Simulation summary

Formula; Symmetry; Functional; Remark; Result
MgV10Cu7; Amm2, #38; DFT-r2SCAN; -; "largest atomic moment 1.54 μB; magnetisation 0.01 T; size of the spin polarisation at Fermi level 0.00 %"
NaCu2O4; I41/a, #88; r²SCAN+U+rVV10; -; "largest atomic moment 0.22 μB; magnetisation 0.15 T; size of the spin polarisation at Fermi level 100 %; lead of parallel spins over the best other order 8.6 meV per magnetic atom"
GdIn7Se20; P1; r²SCAN+rVV10; the magnetic order is undecided; "largest atomic moment 6.97 μB; magnetisation 0.10 T; lead of parallel spins over the best other order 0.0 meV per magnetic atom"
La6Sn6V5S22; P-1, #2; r²SCAN+D4; -; "largest atomic moment 1.78 μB; magnetisation 0.00 T; size of the spin polarisation at Fermi level 0.00 %"
NiAg4O; R3m, #160; DFT-r2SCAN; -; "largest atomic moment 1.22 μB; magnetisation 0.00 T; size of the spin polarisation at Fermi level 0.00 %; lead of parallel spins over the best other order -12 meV per magnetic atom"
Ba2FePdCuZnAs4; Pccm, #49; DFT-r2SCAN; -; "largest atomic moment 3.01 μB; magnetisation 0.18 T; size of the spin polarisation at Fermi level 38 %; lead of parallel spins over the best other order 34 meV per magnetic atom"
LaMnSi3; I4mm, #107; SCAN; -; "largest atomic moment 2.39 μB; magnetisation 0.00 T; size of the spin polarisation at Fermi level 0.00 %; lead of parallel spins over the best other order -23 meV per magnetic atom"
PdV2F12; P21, #4; r²SCAN+U+rVV10; -; "largest atomic moment 1.40 μB; magnetisation 0.00 T; lead of parallel spins over the best other order -3 meV per magnetic atom"
ZrCo4Si2; P42/mnm; DFT-r2SCAN; -; "largest atomic moment 1.55 μB; magnetisation 0.77 T; size of the spin polarisation at Fermi level 23 %; lead of parallel spins over the best other order 19.4 meV per magnetic atom"
Mg3MnO5; C2/m, #12; DFT-HSE06; -; "largest atomic moment 2.64 μB; magnetisation 0.00 T; lead of parallel spins over the best other order -1 meV per magnetic atom"
MnAs2; Pnnm, #58; DFT-r2SCAN; -; "largest atomic moment 3.26 μB; magnetisation 0.00 T; size of the spin polarisation at Fermi level 0.00 %; lead of parallel spins over the best other order -33 meV per magnetic atom"
Ca7Mn16BeAs16; Cm; DFT-HSE06; -; "largest atomic moment 4.34 μB; magnetisation 0.00 T"